Simulation summary

Crystal  Symmetry  System  Theory  Remark  Result
Ti2N  P4_2/mnm, tetragonal  S bound to the Ti vacancy  PBEsol on rescaled r2SCAN geometries  not checked against measurements; the lowest interstitial has a host atom off its site, which may take a high barrier to reach; in the undisturbed crystal it would dissolve less, bind to vacancies more strongly and perhaps move faster  log₁₀ c_v for 50% S trapping at 100 °C (c_v in vacancies per host atom) -19.6; log₁₀ c_v for 50% S trapping at 400 °C (c_v in vacancies per host atom) -10.9; log₁₀ c_v for 50% S trapping at 800 °C (c_v in vacancies per host atom) -6.9
TiSi  Pnma, orthorhombic  S bound to the Ti vacancy  r2SCAN+rVV10 on rescaled r2SCAN geometries  not checked against measurements  log₁₀ c_v for 50% S trapping at 100 °C (c_v in vacancies per host atom) -42.8; log₁₀ c_v for 50% S trapping at 400 °C (c_v in vacancies per host atom) -24.0; log₁₀ c_v for 50% S trapping at 800 °C (c_v in vacancies per host atom) -15.2
Ru  P6_3/mmc, hexagonal  S–vacancy complex  RPBE on rescaled r2SCAN geometries  not checked against measurements; the small cell strains the interstitial, raising its energy  log₁₀ c_v for 50% S trapping at 100 °C (c_v in vacancies per host atom) -64.0; log₁₀ c_v for 50% S trapping at 400 °C (c_v in vacancies per host atom) -36.4; log₁₀ c_v for 50% S trapping at 800 °C (c_v in vacancies per host atom) -23.6
MoSi2  I4/mmm, tetragonal  S bound to the Si vacancy  RPBE on rescaled r2SCAN geometries  not checked against measurements  log₁₀ c_v for 50% S trapping at 100 °C (c_v in vacancies per host atom) -90.0; log₁₀ c_v for 50% S trapping at 400 °C (c_v in vacancies per host atom) -49.9; log₁₀ c_v for 50% S trapping at 800 °C (c_v in vacancies per host atom) -31.2
AlTiN2  I4_1/amd, tetragonal  S bound to the Al vacancy  r2SCAN+rVV10 on rescaled r2SCAN geometries  not checked against measurements; the small cell strains the interstitial, raising its energy; the lone vacancy reconstructs, with one Ti atom moved from its own site to a site of Al  log₁₀ c_v for 50% S trapping at 100 °C (c_v in vacancies per host atom) -16.7; log₁₀ c_v for 50% S trapping at 400 °C (c_v in vacancies per host atom) -9.4; log₁₀ c_v for 50% S trapping at 800 °C (c_v in vacancies per host atom) -5.9
Ni  Fm-3m, cubic  S–vacancy complex, ferromagnetic phase  PBEsol on rescaled RPBE geometries  not checked against measurements  log₁₀ c_v for 50% S trapping at 100 °C (c_v in vacancies per host atom) -46.7; log₁₀ c_v for 50% S trapping at 400 °C (c_v in vacancies per host atom) -27.0; log₁₀ c_v for 50% S trapping at 800 °C (c_v in vacancies per host atom) -17.8
TiSi2  Fddd  S trapped at a vacancy of Si  r2SCAN+rVV10 on rescaled r2SCAN geometries  not checked against measurements; the lowest interstitial has a host atom off its site, which may take a high barrier to reach  log₁₀ c_v for 50% S trapping at 800 °C (c_v in vacancies per host atom) -23.7
Ti5Si3  P6_3/mcm, hexagonal  S bound to the Si vacancy  RPBE on rescaled r2SCAN geometries  not checked against measurements  log₁₀ c_v for 50% S trapping at 100 °C (c_v in vacancies per host atom) -21.8; log₁₀ c_v for 50% S trapping at 400 °C (c_v in vacancies per host atom) -12.7; log₁₀ c_v for 50% S trapping at 800 °C (c_v in vacancies per host atom) -8.4
Mo3Si  Pm-3n, cubic  S bound to the Si vacancy  PBEsol on rescaled r2SCAN geometries  not checked against measurements  log₁₀ c_v for 50% S trapping at 100 °C (c_v in vacancies per host atom) -94.5; log₁₀ c_v for 50% S trapping at 400 °C (c_v in vacancies per host atom) -52.4; log₁₀ c_v for 50% S trapping at 800 °C (c_v in vacancies per host atom) -32.9